c-elemental silicon, H-vacancy pair (H$_\text{i}$–V$_\text{Si}$), charge -1, spin 1, about C3v symmetry, nucleus: Si with 4 Si at 2.36 Å, 3.95 Å from the atom with the most spin, mean of 3 alike
functional: HSE06
remark: the ground state is unsure; the isotropic part lacks core polarization
smallest-magnitude principal value of the ²⁹Si hyperfine tensor: -7.93 MHz
intermediate-magnitude principal value of the ²⁹Si hyperfine tensor: -8.16 MHz
largest-magnitude principal component of A(²⁹Si): -12.6 MHz